a-InGaZnO<sub>4</sub>, O atom (neighbours Ga at 1.87 Å (which has 3 O), Ga at 2.00 Å (5 O), In at 2.07 Å (4 O); 2.39 Å from the defect) at an O vacancy (charge +1; the missing O was bonded to 2 In, 1 Ga and 1 Zn; nearest metals Ga at 1.7 Å, In at 2.4 Å, Zn at 2.6 Å, In at 2.8 Å and Zn at 3.2 Å) | r²SCAN (remark: a learned potential made the glass; this form is never the stable one in HSE06) | s contribution to the local spin moment in the PAW sphere: 0.007 electrons | p component of the local spin magnetization in the PAW sphere: 0.062 electrons